DFT results

| crystal | symmetry | system | method | remark | result |
|---|---|---|---|---|---|
| orthorhombic Na2GeO3 | #36 | (001) in-plane biaxial strain of -3% | PBEsol | - | E_strained − E_unstrained 10.13 meV/atom; average in-plane stress (tensile positive) -3.845 GPa |
| hexagonal Al9Fe2Ba | #191 | (0001) in-plane biaxial strain of -0.5% | PET-MAD-S 1.6 (machine-learned potential) | - | E_strained − E_unstrained 0.436 meV/atom; average in-plane stress (tensile positive) -0.780 GPa |
| LiCaGaAs2 | P3m1 | -1.2% biaxial strain in the (0001) plane | r2SCAN | - | E_strained − E_unstrained 2.468 meV/atom; average in-plane stress (tensile positive) -1.530 GPa |
| 3C-SiC | F-43m | +1% biaxial strain in the (001) plane | PBEsol | - | E_strained − E_unstrained 2.683 meV/atom; average in-plane stress (tensile positive) 4.153 GPa |
| monoclinic CoCuSr4N4 | #12 | (001) in-plane biaxial strain of -0.5% | RPBE | - | E_strained − E_unstrained 0.379 meV/atom; average in-plane stress (tensile positive) -0.643 GPa |
| β-MnO2 | - | (001) in-plane biaxial strain of +2.4% | MACE-MPA-0 (machine-learned potential) | - | E_strained − E_unstrained 8.345 meV/atom; average in-plane stress (tensile positive) 5.383 GPa |
| SrCu2O2 | I41/amd | +1% biaxial strain in the (110) plane | PET-OMat-S (machine-learned potential) | - | E_strained − E_unstrained 1.194 meV/atom; average in-plane stress (tensile positive) 1.255 GPa |
| tetragonal AlGaP2 | #115 | (001) in-plane biaxial strain of +0.5% | rSCAN | - | E_strained − E_unstrained 0.460 meV/atom; average in-plane stress (tensile positive) 0.720 GPa |
| rhombohedral Sn3CdS4 | #166 | +3% uniaxial deformation along [0001], cell otherwise fixed | PBE | - | E_strained − E_unstrained 5.258 meV/atom; uniaxial stress σ (positive in tension) 2.448 GPa |
| monoclinic ZnCdS2 | #6 | (001) in-plane biaxial strain of -0.75% | Stillinger-Weber (force field) | - | E_strained − E_unstrained 1.131 meV/atom; average in-plane stress (tensile positive) -1.111 GPa |
| MoTaSe4 | - | 2D sheet, +2% in-plane uniaxial strain perpendicular to the shortest lattice vector | PET-OMat-S (machine-learned potential) | - | E_strained − E_unstrained 2.363 meV/atom; in-plane uniaxial stress (+ tensile, − compressive) 1.161 N/m |
| ZnGeO3 ilmenite | - | +2% uniaxial strain parallel to [1-100] | rigid-ion Morse (force field) | - | E_strained − E_unstrained 3.451 meV/atom; uniaxial stress σ (positive in tension) 5.640 GPa |
| cubic Hf4Zn3SnO12 | #204 | +2.4% uniaxial strain parallel to [110] | PET-OMat-S (machine-learned potential) | - | E_strained − E_unstrained 4.150 meV/atom; uniaxial stress σ (positive in tension) 4.581 GPa |
| beta-GaSe | #194 | shear strain of +1.12% between the [1-100] and [0001] directions | PET-OMat-S+D3(BJ) (machine-learned potential) | - | E_strained − E_unstrained 0.083 meV/atom; tangential stress 0.094 GPa |
| AlGa3P4 | P-43m | +3% biaxial strain in the (001) plane, other dimensions held | PET-OMAD-S (machine-learned potential) | - | E_strained − E_unstrained 19.03 meV/atom; average in-plane stress (tensile positive) 4.736 GPa |
| orthorhombic Pb2MgS2Se | #44 | (100) in-plane biaxial strain of +1.5%, no out-of-plane cell relaxation | MACE-MPA-0 (machine-learned potential) | - | E_strained − E_unstrained 4.098 meV/atom; average in-plane stress (tensile positive) 1.669 GPa |
| NbSe2 | - | 2D sheet, -2.4% equibiaxial in-plane strain | PET-MAD-S 1.6 (machine-learned potential) | - | E_strained − E_unstrained 12.07 meV/atom; average in-plane stress (tensile positive) -2.351 N/m |
| eta carbide (Fe2C) | - | (100) in-plane biaxial strain of -1.5% | PBEsol | doubtful | E_strained − E_unstrained 4.538 meV/atom |
| CrSi2-type Sn2Hf | - | (0001) in-plane biaxial strain of +2.4%, no out-of-plane cell relaxation | PBE | doubtful | E_strained − E_unstrained 16.56 meV/atom |
| β-GaS | P63/mmc | +2% biaxial strain in the (0001) plane, other dimensions held | MACE-MPA-0+D3(BJ) (machine-learned potential) | - | E_strained − E_unstrained 7.480 meV/atom; average in-plane stress (tensile positive) 2.548 GPa |
| PbSiN2 | P3m1 | +1% biaxial strain in the (0001) plane | MACE-MPA-0+D3(BJ) (machine-learned potential) | - | E_strained − E_unstrained 2.487 meV/atom; average in-plane stress (tensile positive) 2.473 GPa |
| orthorhombic ZnMnCdS3 | #44 | (001) in-plane biaxial strain of +0.75% | PET-OMat-S+D3(BJ) (machine-learned potential) | - | E_strained − E_unstrained 0.450 meV/atom; average in-plane stress (tensile positive) 0.415 GPa |
| TlGaTe2 | - | sheet, +1.5% uniaxial strain in its plane, at right angles to a shortest lattice vector | PET-OMat-S+D3(BJ) (machine-learned potential) | - | E_strained − E_unstrained 1.104 meV/atom; in-plane uniaxial stress (+ tensile, − compressive) 0.596 N/m |
| orthorhombic Ti3ZrO8 | #65 | (010) in-plane biaxial strain of -1.6% | rigid-ion Morse (force field) | - | E_strained − E_unstrained 10.87 meV/atom; average in-plane stress (tensile positive) -10.20 GPa |
| monoclinic ScGa3O6 | #8 | (001) in-plane biaxial strain of -3.6%, no out-of-plane cell relaxation | PBEsol | - | E_strained − E_unstrained 36.06 meV/atom; average in-plane stress (tensile positive) -14.49 GPa |
| rhombohedral NbTaC2 | #166 | (0001) in-plane biaxial strain of -0.5% | PET-OMat-S (machine-learned potential) | - | E_strained − E_unstrained 0.907 meV/atom; average in-plane stress (tensile positive) -2.584 GPa |
| HfZr3O8 | P-4m2 | -0.75% biaxial strain in the (001) plane | SevenNet-0 (machine-learned potential) | - | E_strained − E_unstrained 2.082 meV/atom; average in-plane stress (tensile positive) -3.846 GPa |
| LuMo6S8 | R-3 | +2.4% biaxial strain in the (0001) plane, other dimensions held | PET-OMat-S (machine-learned potential) | - | E_strained − E_unstrained 10.28 meV/atom; average in-plane stress (tensile positive) 3.486 GPa |
| Mg6SnS4Te3 | Immm | +1% biaxial strain in the (001) plane | PET-OMAD-S+D3(BJ) (machine-learned potential) | - | E_strained − E_unstrained 1.549 meV/atom; average in-plane stress (tensile positive) 1.201 GPa |
| W2S3Se | - | 2D sheet, uniaxially strained by +4% along a shortest lattice vector, transverse dimensions unchanged | PET-OMAD-S (machine-learned potential) | - | E_strained − E_unstrained 19.21 meV/atom; in-plane uniaxial stress (+ tensile, − compressive) 5.129 N/m |
| Bi-I | - | -1.5% uniaxial strain parallel to [1-100] | PBEsol | - | E_strained − E_unstrained 1.387 meV/atom; uniaxial stress σ (positive in tension) -0.799 GPa |
| B2PN | - | 2D sheet, -3% equibiaxial in-plane strain | AM05 | - | E_strained − E_unstrained 53.55 meV/atom; average in-plane stress (tensile positive) -8.490 N/m |